First-principles data

Calculations on cubic ZrRhNiIn [F-43m, cubic] with MACE-MPA-0 (machine-learned potential) yield an arithmetic mean of the Voigt and Reuss shear moduli of 30.22 GPa, an aggregate Young's modulus Y (VRH) of 84.40 GPa, a second-order elastic constant C11 of 146.1 GPa, a second-order elastic constant C12 of 130.6 GPa, a second-order elastic constant C44 of 67.86 GPa and a ν_VRH of 0.396.

Calculations on monoclinic Sc3Tl2InS6 [C2/m, monoclinic] with PET-MAD-S 1.6 (machine-learned potential) yield an arithmetic mean of the Voigt and Reuss shear moduli of 29.60 GPa, an aggregate Young's modulus Y (VRH) of 73.28 GPa, a ν_VRH of 0.238, a longitudinal acoustic velocity (polycrystalline average) of 4.123 km s⁻¹, a polycrystalline transverse sound velocity of 2.418 km s⁻¹ and a Debye temperature from elastic constants of 279.6 K.

With DFT-PBEsol, we obtain for TaNb3Au2 [Amm2] (on the lattice of TaMo3Au2) a lowest Γ-point phonon frequency excluding acoustic modes (imaginary reported as negative) of 53.24 cm-1.

With mBEEF, we obtain for Co3NiMn4 [Im-3m] (remark: doubtful: it includes the strain energy of another functional's geometry) an energy relative to the composition-weighted average of NiMn and CoMn in their Pm-3m forms of -13.79 meV atom⁻¹.

Calculations on rhombohedral calcium thioaluminate [R-3m, rhombohedral] with r²SCAN+D3(BJ) (remark: without LO-TO splitting) yield an ω_max(Γ) of 599 cm-1.

Calculations on monoclinic In3GaAs2NSb [Cm, monoclinic] with DFT-PBEsol yield a computed energy band gap of 0.0 eV.

Calculations on Sb2GeS [I-42d] with DFT-r2SCAN yield a formation energy from the elements of 0.3 eV atom⁻¹.

With DFT-r2SCAN, we obtain for orthorhombic copper germanium sulfide [Imm2, orthorhombic] a lowest Γ-point phonon frequency excluding acoustic modes (imaginary reported as negative) of 68.53 cm-1, an average κ_L at 300 K of 6.520 W m⁻¹ K⁻¹ and an average lattice thermal conductivity of the isotopically pure crystal at 300 K of 6.576 W m⁻¹ K⁻¹. Experiment gives Cu2GeS3 (high-temperature, F-43m) a thermal conductivity of 1.2 W/(m K) (300 K).